rhombohedral CaBiSbB$_{2}$O$_{7}$ in R3
functional: HSE06
calculated lowest direct bandgap: 3.954 eV
hole conductivity effective mass (directional harmonic mean): 1.660 m_0

tetragonal KScSe$_{2}$ in P4/mbm
functional: evGW0@r2SCAN
calculated lowest direct bandgap: 2.591 eV

Te2SeSO8 in Cm, +1% uniaxial strain along [010], other dimensions held
functional: evGW0@r2SCAN
calculated lowest direct bandgap: 4.822 eV

monoclinic Si$_{2}$HCl$_{5}$ in P2$_{1}$/c, under 1.5 GPa pressure
functional: HSEsol
calculated lowest direct bandgap: 5.818 eV
hole conductivity effective mass (directional harmonic mean): 2.267 m_0

tetragonal GaIn$_{2}$AlN$_{4}$ in I4/mmm
functional: HSE06
remark: doubtful
calculated lowest direct bandgap: 1.920 eV

orthorhombic LiO$_{2}$Br in Cmcm
functional: LDA
calculated lowest direct bandgap: 1.990 eV

C5H5ClIAs in P21/m, 3 GPa
functional: rVV10
remark: doubtful: the cell isn't fully relaxed
calculated lowest direct bandgap: 2.101 eV

rhombohedral potassium tribromide in R$\bar{3}$m
functional: AM05
calculated lowest direct bandgap: 2.343 eV

monoclinic C$_{22}$H$_{14}$N$_{2}$ in P2$_{1}$/c, under 4.5 GPa pressure
functional: LDA
calculated lowest direct bandgap: 1.879 eV

monoclinic ruthenium tetraoxide in C2/c, under 3 GPa pressure
functional: GW (G0W0@r2SCAN)
calculated lowest direct bandgap: 4.977 eV

monoclinic CdSbO$_{2}$F in P2$_{1}$/m
functional: rev-vdW-DF2
calculated lowest direct bandgap: 2.186 eV

monoclinic Pb$_{3}$Ge$_{5}$Se$_{2}$Te$_{6}$ in Cm
functional: HSE06
calculated lowest direct bandgap: 0.796 eV